Calculated properties

rhombohedral Sr3YCoO6 (R-3c, rhombohedral), for T = 600 K
functional: r2SCAN+U
50% thermal conductivity accumulation frequency at 100 nm grain size: 92 cm^-1
90% thermal conductivity accumulation frequency at 100 nm grain size: 230 cm^-1

sillimanite (Al2SiO5), hole carriers
functional: HSE06 with spin–orbit coupling
S at carrier concentration 1e+18 cm⁻³ and T = 600 K: 803 uV/K
S at carrier concentration 1e+19 cm⁻³ and T = 600 K: 605 uV/K
S at carrier concentration 1e+20 cm⁻³ and T = 600 K: 407 uV/K
S at carrier concentration 1e+21 cm⁻³ and T = 600 K: 213 uV/K

tetragonal KAg2PS4 (I-42m, tetragonal)
functional: r2SCAN
max. thickness-shear k²: 0.5 %
max. e31,f (clamped film): 0.12 C m⁻²
highest figure of merit for piezoelectric energy harvesting: 0.18 GPa

tetragonal V3B2 (P4/mbm, tetragonal)
functional: r2SCAN
energy below which phonons contribute half of the electrical resistivity at 77 K: 36 meV